DFT results

formula & space group & case & theory & remark & maximum stable charge state, q$_{max}$ [e] & minimum stable charge state [e] \\
\hline
rhombohedral barium titanium oxide & - & Ni interstitial (Ni$_{\mathrm{i}}$) & HSE & a lower state may be missing; a further charge may be stable; this method missed its lab check & 3 & 0.00 \\
MgZnO2 & Pmc21 & Pb on Mg's site, an ordered alloy & DD-RSH-CAM & a further charge may be stable & 2 & 0.00 \\